Si dangling bond with back-bonds to two Si and one O near the interface between SiO2 and Si0.75Ge0.25(001) pseudomorphic to Si, 0.7 Å into the Si0.75Ge0.25 from interface 2, total charge 0, reaction: Si• + H2 → Si-H + H
functional: HSE06
remark: one path at one site in one model; the released atom ends up bonded, not free; this method missed its lab check
forward barrier: 0.47 eV
reverse barrier: 0.48 eV
reaction energy (final less initial state): -0.01 eV

O vacancy near the amorphous HfO2/amorphous InGa3Zn2O8 interface, 6.3 Å into the amorphous InGa3Zn2O8 from interface 1, total charge +2, reaction: H in the O vacancy + H on a nearby anion → the vacancy + H2
functional: HISS
remark: one path at one site in one model; the H2 is bound to the site; a doubtful saddle; an unconfirmed saddle; not checked against measurements
forward barrier: 1.33 eV

an O vacancy near the interface of amorphous HfO2 on amorphous InGaZn4O7, 0.6 Å into the amorphous InGaZn4O7 from interface 1, total charge 0, reaction: the O vacancy + H2 → 2 H on its cations
functional: r2SCAN+rVV10
remark: one path at one site in one model; the H2 is bound to the site; the reactants have a lower arrangement; not checked against measurements
forward barrier: 0.04 eV

a Ge dangling bond (backed by two Ge and one O) near the interface of Al2O3 on Ge(001), 0.3 Å into the Ge from interface 2, the lower (001) face of Ge against Al2O3, total charge 0, reaction: Ge• + HF → Ge-F + H
functional: r2SCAN
remark: one path at one site in one model; the released atom ends up bonded, not free; the start was held apart, and is no minimum; a doubtful saddle; no saddle lies above both ends; not checked against measurements
forward barrier: 0.00 eV

O vacancy near the amorphous Al2O3/amorphous In3GaZn2O8 interface, 2.2 Å into the amorphous Al2O3 from interface 1, total charge +2, reaction: H in the O vacancy + H on a nearby anion → the vacancy + H2
functional: r2SCAN
remark: one path at one site in one model; the reactants have a lower arrangement; not checked against measurements
forward barrier: 0.82 eV
reaction energy (final less initial state): 0.68 eV

regular network Zn-O bond near the interface of a-InGaZnO4 with an a-HfO2 overlayer, 0.4 Å into the amorphous HfO2 from interface 1, total charge 0, reaction: Zn-O + H2O → Zn-OH + H-O
functional: HISS
remark: one path at one site in one model; not checked against measurements
forward barrier: 1.56 eV
reverse barrier: 1.88 eV
reaction energy (final less initial state): -0.32 eV

an N dangling bond (backed by two Si) near the interface of Si3N4 on the polar faces of Al0.25Ga0.75N, 5.2 Å into the amorphous Si3N4 from interface 1, the metal face, (0001), of Al0.25Ga0.75N against Si3N4, total charge 0, reaction: N• + H2 → N-H + H
functional: r2SCAN
remark: one path at one site in one model; not checked against measurements
forward barrier: 0.64 eV
reverse barrier: 0.71 eV
reaction energy (final less initial state): -0.07 eV

an O vacancy near the interface of Si4O5N2 on Si(001), 4.7 Å into the amorphous Si4O5N2 from interface 1, total charge +1, reaction: among the atoms of Si-H-Si, a step that breaks Si-H and forms N-H
functional: HSE06
remark: one path at one site in one model; a more direct path may be much lower; not checked against measurements
forward barrier: 3.00 eV